Pb2CaBrCl5 (space group Cm, monoclinic) | r2SCAN+rVV10 | electron effective mass m* 0.64 mₑ
magnesium germanium nitride (space group I-42d, tetragonal) | GLLB-SC | electron effective mass m* 0.27 mₑ
ZnMg5S3Se3 (space group R3, rhombohedral) | r²SCAN | electron effective mass m* 0.25 mₑ
Na2AgAsSe4 (space group I-4) | r²SCAN | electron effective mass m* 4.15 mₑ
YSc5N6 (space group P2/m, monoclinic) | r²SCAN (remark: doubtful) | electron effective mass m* 0.23 mₑ
BaB2GeO6 (space group R-3) | GGA-PBEsol | electron effective mass m* 1.29 mₑ
Ga2AlPAs2 (space group I-4m2, tetragonal) | r²SCAN (remark: doubtful) | electron effective mass m* 0.33 mₑ
NbNaRb2Se4 (space group I-42m, tetragonal) | MS1 | electron effective mass m* 0.90 mₑ
Cu2AgKBr4 (space group I222, orthorhombic) | GGA-PBEsol | electron effective mass m* 0.46 mₑ
Mg2Si2P2SbAs (space group P1, triclinic) | r²SCAN | electron effective mass m* 0.31 mₑ
Na2AsInTe4 (space group P2/m) | MVS | electron effective mass m* 0.30 mₑ
Cs2SnHgCl6 (space group R-3) | HSEsol (remark: doubtful) | electron effective mass m* 0.25 mₑ
CdLiAs (space group P63mc, hexagonal) | r²SCAN (remark: doubtful: the gap is so narrow that the bands may be inverted) | electron effective mass m* 0.03 mₑ
CaP4 (space group P21/c, monoclinic) | GGA-PBEsol (remark: doubtful: the gap is so narrow that the bands may be inverted) | electron effective mass m* 0.73 mₑ
HgSrAsH (space group P3m1, trigonal) | GGA-PBEsol (remark: doubtful: two programs disagree under PBEsol) | electron effective mass m* 0.80 mₑ
In2MgS2Te2 (space group C2, monoclinic) | GGA-PBEsol | electron effective mass m* 0.17 mₑ